HSE06+rVV10 on r2SCAN+rVV10 geometries predicts that single Cr atom on freestanding 1H-MoTe2 monolayer with an Te divacancy formed by removing the top and bottom Te atoms of one column (remark: not checked against measurements; assumes that the spin changes freely; leaving the opening costs more) has a permeation barrier across the sheet, referenced to the landing site of 1.12 eV.
RPBE on r2SCAN+rVV10 geometries predicts that one Bi atom on a substrate-free GaSe single layer with an isolated Se vacancy in the uppermost Se plane (remark: not checked against measurements; may not be converged) has an E_a for penetration of the sheet from above, from the landing site of 2.98 eV and a through-layer migration barrier for an atom landing on the lower face, relative to its landing site of 1.09 eV.
RPBE on r2SCAN+rVV10 geometries predicts that Ru/h-BN free-standing monolayer with a pentagon-heptagon grain boundary, tilt angle 21.8°, homoelemental N-N bonds (one Ru atom) (remark: not checked against measurements; the highest hop lies on one face, not in the crossing) has an E_a for penetration of the sheet from above, from the landing site of 0.94 eV and a through-layer migration barrier for an atom landing on the lower face, relative to its landing site of 2.28 eV.
RPBE on r2SCAN+rVV10 geometries predicts that one tin atom on an unsupported, defect-free hexagonal bilayer of SiO2 (remark: not checked against measurements) has a permeation barrier across the sheet, referenced to the landing site of 2.39 eV.
rev-vdW-DF2 on r2SCAN+rVV10 geometries gives one hafnium atom on an unsupported, defect-free monolayer of 1H-WS2 (remark: not checked against measurements; a trap on the path costs more to leave; assumes that the spin changes freely) a permeation barrier across the sheet, referenced to the landing site of 3.25 eV.
RPBE on r2SCAN+rVV10 geometries predicts that single Cs atom on freestanding monolayer 1H-MoS2 with one Mo and three adjacent S atoms removed from the upper face (remark: not checked against measurements) has an E_a for penetration of the sheet from above, from the landing site of 5.41 eV and a through-layer migration barrier for an atom landing on the lower face, relative to its landing site of 5.40 eV.
rev-vdW-DF2 on r2SCAN+rVV10 geometries gives one Ru atom adsorbed on suspended graphene with an SW(55-77) defect (remark: not checked against measurements; assumes that the spin changes freely) a permeation barrier across the sheet, referenced to the landing site of 2.95 eV.
r2SCAN+rVV10 gives one Ca atom on free-standing monolayer 1H-MoS2 with O in place of one S of the upper face (remark: not checked against measurements; assumes that the spin changes freely) an E_a for penetration of the sheet from above, from the landing site of 6.48 eV and a through-layer migration barrier for an atom landing on the lower face, relative to its landing site of 5.55 eV.
RPBE on r2SCAN+rVV10 geometries gives one Sc atom on free-standing graphene with a divacancy whose 4 rim atoms each carry one H (remark: not checked against measurements; leaving the opening costs more) a permeation barrier across the sheet, referenced to the landing site of 0.63 eV and an energy barrier for passing through the monolayer from its lowest-energy site of 0.84 eV.
RPBE on r2SCAN+rVV10 geometries predicts that single Ir atom on Te-deficient freestanding monolayer 1H-MoTe2, one Te atom removed from the top surface (remark: not checked against measurements) has an E_a for penetration of the sheet from above, from the landing site of 2.93 eV and a through-layer migration barrier for an atom landing on the lower face, relative to its landing site of 0.10 eV.
HSE06+rVV10 on r2SCAN+rVV10 geometries predicts that Au adatom on freestanding h-BN monolayer with a B vacancy, biaxially stretched by 2% (remark: not checked against measurements; assumes that the spin changes freely; leaving the opening costs more) has a permeation barrier across the sheet, referenced to the landing site of 0.74 eV.
rev-vdW-DF2 on r2SCAN+rVV10 geometries gives one Y atom on free-standing graphene with a trivacancy (remark: not checked against measurements; leaving the opening costs more) a permeation barrier across the sheet, referenced to the landing site of 0.69 eV.
rev-vdW-DF2 predicts that Au single atom on a free-standing 1H-TaS2 monolayer with a single O-for-S substitution in the top S layer (remark: not checked against measurements) has an E_a for penetration of the sheet from above, from the landing site of 2.85 eV and a through-layer migration barrier for an atom landing on the lower face, relative to its landing site of 2.94 eV.
HSE06+rVV10 on r2SCAN+rVV10 geometries gives single Au atom on freestanding 1H-WS2 monolayer with an S divacancy formed by removing the top and bottom S atoms of one column (remark: not checked against measurements) a permeation barrier across the sheet, referenced to the landing site of 3.95 eV.
RPBE on r2SCAN+rVV10 geometries predicts that single Cr atom on freestanding monolayer 1H-WSe2 with one W and three adjacent Se atoms removed from the upper face (remark: not checked against measurements; leaving the opening costs more) has an E_a for penetration of the sheet from above, from the landing site of 0.17 eV and a through-layer migration barrier for an atom landing on the lower face, relative to its landing site of 0.00 eV.
RPBE on r2SCAN+rVV10 geometries gives one Fe adatom on free-standing monolayer h-BN with a tetravacancy (one N and its three neighbours removed) with O substituted at all 6 rim sites (remark: not checked against measurements) a permeation barrier across the sheet, referenced to the landing site of 0.88 eV.